Computed values

With DFT-LDA, we obtain for YScAg2Ge2 (P3m1) an E_form of -0.66 eV atom⁻¹.
With PET-OMat-S (machine-learned potential), we obtain for ZnTiN2 (#122) an E_form of -0.90 eV atom⁻¹.
With r2SCAN meta-GGA, we obtain for BaAl2SiSe6 (#1) an E_form of -1.21 eV atom⁻¹.
With SevenNet-l3i5 (machine-learned potential), we obtain for K3Tl2InI6 (#8) an E_form of -1.14 eV atom⁻¹.